{"formula": "non-crystalline In₂O₃", "case": "In atom (with a share of the trapped electrons; neighbours O at 2.13, 2.23, 2.27 and 2.31 Å; nearest metal In at 2.85 Å; 1.89 Å from the defect) at an O vacancy holding one H (charge -1; as H on metal; the missing O was bonded to 3 In; nearest metals In at 1.7 Å, In at 1.9 Å, In at 2.2 Å, In at 3.3 Å and In at 3.7 Å)", "xc": "r2SCAN", "remark": "such values missed their lab check, which had only other elements; a learned potential made the glass; the structure isn't a minimum in HSE06; it may ionize in a larger cell; metals trap two of the electrons, and in HSE06 such forms are almost never as stable as charge +1", "quadrupole coupling C_Q of ¹¹⁵In [MHz]": 208, "field-gradient asymmetry η": 0.61}
{"formula": "bare Ru(0001)", "case": "C atom (bonded to H, O and 2 C; one of 4 alike) of intact adsorbed Ti(OiPr)4, coverage 0.63 per nm²", "xc": "r2SCAN ΔSCF on r2SCAN+rVV10 geometries", "remark": "not checked against measurements", "core-level C 1s binding-energy shift (relative to C bonded to H, O and 2 C in gaseous Ti(OiPr)4, after adding the adsorbate-free surface's work function) [eV]": -0.52, "initial-state part of the C 1s shift (relative to C bonded to H, O and 2 C in gaseous Ti(OiPr)4, after adding the adsorbate-free surface's work function) [eV]": 1.96, "final-state (screening) part of the C 1s shift (relative to C bonded to H, O and 2 C in gaseous Ti(OiPr)4, after adding the adsorbate-free surface's work function) [eV]": -2.48}
{"formula": "bare amorphous Al2O3", "case": "Ru atom (bonded to 10 C, and to Al of the surface) of intact adsorbed RuCp2, coverage 0.90 per nm²", "xc": "r2SCAN ΔSCF on r2SCAN+rVV10 geometries", "remark": "its lab check passed, but had no case like this; one small patch, and a learned potential made the glass; its calibration, in a metal, may not carry over; a bond of the surface opens; less sure for a transition metal in a compound", "core-level Ru 3d5/2 binding energy (from the vacuum level of the adsorbate-free surface, calibrated to one measured line) [eV]": 288.00}
{"formula": "3C-SiC", "case": "complex of B at the C position and B at the C position (B(C)–B(C)), 3C polytype, charge +1, spin 1/2, about Cs symmetry, nucleus: Si with 3 C at 1.86 to 1.90 Å and 1 B at 2.14 Å, 2.14 Å from the atom with the most spin, mean of 2 alike", "xc": "r2SCAN on HSE06 geometries", "remark": "probably depends on the cell's size; the isotropic part lacks core polarization", "isotropic ²⁹Si hyperfine coupling a [MHz]": -4.69, "axial ²⁹Si hyperfine coupling b (A∥ = a + 2b) [MHz]": -4.07}
{"formula": "amorphous In-Ga-Zn oxide (In:Ga:Zn = 1:4:1)", "case": "Ga atom (bonded to 4 O and 1 H; to 4 O without the defect; 1.76 Å from the defect) at interstitial H (charge -1; as H on metal; nearest metals Ga at 1.7 Å, Ga at 1.8 Å, Ga at 2.6 Å, Zn at 2.7 Å and In at 3.1 Å)", "xc": "r2SCAN", "remark": "not checked against measurements; a learned potential made the glass; usually not the lowest form at this charge; without the cell's charged background, about 0.2 eV higher per unit of positive charge; with the core hole its sign may differ", "initial-state Ga 1s binding-energy shift (relative to its element's mean in the defect-free film) [eV]": 0.22, "initial-state Ga 1s binding-energy shift (relative to the same atom without the defect) [eV]": -0.12}
{"formula": "uncovered (110) face of tungsten", "case": "Al atom (bonded to 2 C and Cl, and to 3 W of the surface) of intact adsorbed AlMe2Cl, coverage 0.88 × 10¹⁴ cm⁻²", "xc": "PBEsol ΔSCF on r2SCAN+rVV10 geometries", "remark": "not checked against measurements; at best metastable, as a reacted form is lower", "core-level Al 2p3/2 binding-energy shift (relative to Al bonded to 2 C and Cl in gaseous AlMe2Cl, after adding the adsorbate-free surface's work function) [eV]": -2.75}
{"formula": "AlN(101̄0) with coadsorbed OH (one on each surface Al) and H (one on each surface N)", "case": "etch step *Al + *OH + HF(g) + HF(g) → *Al-F + HF(g) + H2O(g) (HF turning OH into H2O, with a second HF as the proton's relay), simulation cell of 0.93 nm²", "xc": "transition-state theory on rev-vdW-DF2//r2SCAN+rVV10", "remark": "not checked against measurements; the products lie above the transition state; the surface is metastable, as it has a lower form", "log10 of the rate constant of crossing the barrier in s⁻¹ (from the adsorbed state, 25 °C)": 5.5, "log10 of the rate constant of crossing the barrier in s⁻¹ (from the adsorbed state, 250 °C)": 8.2, "log10 of the rate constant of crossing the barrier in s⁻¹ (from the adsorbed state, 600 °C)": 9.7}
{"formula": "amorphous phase of In-Ga-Zn-O with 1:3:6 cation stoichiometry", "case": "O atom (bonded to 1 Ga and 3 Zn; 2.39 Å from the defect) at an O vacancy holding one H (charge -1; as H on metal; the missing O was bonded to 1 In, 1 Ga and 2 Zn; nearest metals Zn at 1.6 Å, Zn at 1.8 Å, Ga at 2.2 Å, In at 2.3 Å and Zn at 2.6 Å)", "xc": "r2SCAN", "remark": "such values missed their lab check; a learned potential made the glass; it may ionize in a larger cell; metals trap two of the electrons, and in HSE06 such forms are almost never as stable as charge +1", "quadrupole coupling C_Q of ¹⁷O [MHz]": 1.41, "field-gradient asymmetry η": 0.57}
{"formula": "amorphous In-Ga-Zn oxide (In:Ga:Zn = 1:1:2)", "case": "O atom (bonded to 2 Ga and 1 Zn; 3.52 Å from the defect) at an O vacancy (charge +2; the missing O was bonded to 2 Ga and 1 Zn; nearest metals Zn at 2.6 Å, Ga at 2.9 Å, Ga at 3.0 Å, Zn at 3.1 Å and Zn at 3.2 Å)", "xc": "r2SCAN", "remark": "such values missed their lab check; a learned potential made the glass; includes a lasting rearrangement of the glass", "quadrupole coupling C_Q of ¹⁷O [MHz]": 4.72, "field-gradient asymmetry η": 0.59}
{"formula": "interstitial H at the interfaces of SiO₂ on both polar surfaces of GaN", "case": "depth 1.8 Å in amorphous SiO₂ from interface 1 (Ga-polar (0001) GaN/a-SiO₂), q = +1: bonded to 1 O, q = -1: bonded to 1 Si", "xc": "r2SCAN", "remark": "one site in one model; includes a wider rearrangement of the stack; the H stays a proton, with its electrons on the stack's own atoms; its depth differs with its charge; the same calculation in HSE06 missed its lab check", "effective correlation energy U (charge 0) [eV]": -1.64}
{"formula": "ferroelectric Pca2_1 Hf₀.₅Zr₀.₅O₂(001) film sandwiched between Ti-terminated TiN(111) electrodes under short-circuit conditions", "case": "8 cation planes thick, ordered alloy, rock-salt TiN strained to fit the film, abrupt single-domain model, polarization counted from cubic fluorite, with 1/2 O added for each outermost cation at its top interface, at the top electrode", "xc": "r2SCAN+rVV10", "remark": "this method missed its lab check; includes any change in the interface's bonding", "effective screening length [Å]": 0.025}
{"formula": "monoclinic HfO2", "sg": "P21/c", "case": "C on O's site next to Ti on Hf's site, charge -1, spin 1/2, on the O site with 4 Hf at a mean 2.20 Å, about C1 symmetry, nucleus: Ti with 6 O at 1.93 to 2.36 Å and 1 C at 1.98 Å, part of the defect, 1.98 Å from the atom with the most spin", "xc": "DD-PBE0 on HSE06 geometries", "remark": "transition-metal guests' couplings missed their lab check; this charge is never the stable one; the orbital term is left out, and may be large", "axial ⁴⁷Ti hyperfine coupling b (A∥ = a + 2b) [MHz]": -0.65}